Simulation summary

Within r2SCAN+D3(BJ)+SOC, hexagonal Ge2 Nb3 Si1 Ti3 (space group P$\bar{6}$2m, hexagonal) is found to have a ΔE$_{f}$ of -0.70 eV/atom.